bare W(110), surface W atom (bonded to 10 W, and to C and Co of the adsorbate; level with the adsorbate-free surface's top heavy atom) beside the adsorbed product of the step CoCp(CO)2 → Co(C5H5)(CO)* + CO*, coverage 0.88 per nm² by r²SCAN on r²SCAN+rVV10 geometries (remark: the product may have lower forms) -> Bader charge of W (ground state) 0.25 e, Bader charge of W (with the core hole, counting its charge) -0.35 e
a-InGaZnO4 (cooling rate 270 K/ps), Ga atom (bonded to 4 O; 2.54 Å from the defect) at an O vacancy holding one H (charge +1; as H on metal; the missing O was bonded to 1 In and 3 Zn; nearest metals Zn at 1.9 Å, Zn at 2.3 Å, In at 2.6 Å, Zn at 2.9 Å and Ga at 3.2 Å) by LAK on r²SCAN geometries (remark: such values missed their lab check; a learned potential made the glass; includes a lasting rearrangement of the glass; the sign means little, as η is near 1) -> quadrupole coupling C_Q of ⁷¹Ga -18.0 MHz
Σ3 (112)[1-10] symmetric tilt CSL boundary in CsCl-type RuAl with Al substituted by Cl, solute on the Al site 1.4 Å away from the interface plane, boundary area of 0.87 nm² per solute atom by r2SCAN (remark: not checked against measurements; the host has moments that may be an artifact) -> segregation energy from a substitutional site in bulk RuAl (negative if bound) -0.87 eV
CH3F adsorbed on Ru(0001) precovered with 1 ML H in fcc hollows, associative (non-dissociative) adsorption at 0.99 nm⁻² by r²SCAN+rVV10 -> net Bader charge on the adsorbate -0.02 e, work function change on adsorption -0.30 eV
0.463 at.% N-substituted Ge (Fd-3m, impurity density 2.0×10²⁰ cm⁻³), periodic neutral impurities, r2SCAN lattice of the undoped host, spin-orbit coupling neglected, conduction band minimum taken at the L point by r2SCAN (remark: not checked against measurements) -> shift on doping of the lowest level into which the conduction band edge splits -0.497 eV, spectral weight of the lowest level into which the conduction band edge splits 10 %, shift on doping of the second-lowest level into which the conduction band edge splits -0.014 eV, spectral weight of the second-lowest level into which the conduction band edge splits 73 %, shift on doping of the third-lowest level into which the conduction band edge splits 0.226 eV, spectral weight of the third-lowest level into which the conduction band edge splits 14 %
SiIN(C(CH3)(NCH3))(CH3) adsorbed at the δ-Ni2Si(100) facet terminated by nickel atoms (cell edges ordered b < a < c) by rev-vdW-DF2 (remark: this method missed its lab check; an adsorbate has partly split) -> formation energy (against CH4(g), NH3(g), SiH4(g), HI(g) and H2(g)) 0.63 eV
SiC in P63mc, N on C's site at the quadruple Shockley stacking fault (4,4) on (0001), 4H polytype, Zhdanov numbers counted towards the Si face, charge +1 by PBEsol on rescaled r²SCAN geometries (VASP) (remark: not checked against measurements; uncertain by about 0.01 eV from the potential step across the fault) -> segregation energy (on the site nearest the fault plane, negative if bound, from the bulk's hexagonal site, from the side of the polar fault on which the guest's energy is lower) 0.124 eV, segregation energy (on the lowest site near the fault, negative if bound, from the bulk's hexagonal site, from the side of the polar fault on which the guest's energy is lower) 0.088 eV
initially bare AlN(10-10), after replacing 4.3 N per nm² by 3 Br each, removal of one surface atom as AlBr3(g), 0.93 nm² cell by rev-vdW-DF2//r²SCAN+rVV10 (remark: not checked against measurements; a rebuilt layer, which a real surface needn't reach; an upper bound) -> removal energy (at the easiest site found, with any ligands taken from the surface) 0.54 eV
Cl_O substitutional defect in the TaN(001)/m-HfO2(001)/TaN(001) heterostructure, interface #1, 2.2 Å from the electrode's outermost atomic layer, first shell of 2 Hf and 1 Ta, 7.5×10¹³/cm² by r2SCAN (remark: one site in one model) -> number of Bader electrons that the electrode gains from the defect 0.25, length of the Cl atom's shortest bond, to Ta 2.48 Å, Bader charge of the Cl atom -0.77 e
PdF4 in Fdd2, orthorhombic by optB88-vdW//rev-vdW-DF2 (remark: not checked against measurements; counts from a falsely ferromagnetic state of an element) -> harmonic free energy of formation at 200 °C (from solid Pd and F2 gas at 1 bar) -0.983 eV/atom, harmonic free energy of formation at 300 °C (from solid Pd and F2 gas at 1 bar) -0.918 eV/atom, harmonic free energy of formation at 400 °C (from solid Pd and F2 gas at 1 bar) -0.854 eV/atom
Cl⁺ fragment ion production via e⁻ + BCl2(OH) → BCl(OH) + Cl⁺ + 2e⁻ in the gas phase by B2GP-PLYP-D3(BJ)//ωB97X-D3(BJ) (remark: not checked against measurements) -> thermochemical threshold energy at 0 K 17.95 eV
InP, native P interstitial (P(i)), charge 0, spin 1/2, about Cs symmetry, nucleus: P with 4 In at 2.52 to 2.56 Å, 4.16 Å from the atom with the most spin, mean of 2 alike by PBEsol on HSE06 geometries -> net spin on the atom (in its Voronoi cell) 0.012 electrons